DFT results

Crystal  Space group  Theory  Remark  Bulk modulus [GPa]
HfZrH4  C2/m  PET-MAD-S 1.6 (machine-learned potential)  doubtful: it relaxed to a cell whose proportions differ from the given one's by over 8%  105
Ga3AlO6  R3  PBEsol  -  225
In6Se3TeS2  Cm  PET-OMat-S+D3(BJ) (machine-learned potential)  -  26
MgCdIn4O8  F-43m  PBEsol  -  140
Zn3HgTe4  P-43m  RPBE  -  38
SnGeBi4Se8  Cm  PET-OMAD-S+D3(BJ) (machine-learned potential)  -  40
V2NbTa2C5  Immm  SevenNet-l3i5 (machine-learned potential)  -  300
L10 PdPt  -  MACE-MPA-0 (machine-learned potential)  -  204